Computed values

Crystal; Symmetry; Method; σ_abs/V for a small spherical nanoparticle in water at λ = 400–700 nm [μm²/μm³]; σ_abs/V for a small spherical nanoparticle in water at λ = 700–1350 nm [μm²/μm³]
LaScPt2Ga; I-4m2; r2SCAN meta-GGA; 19; 6.5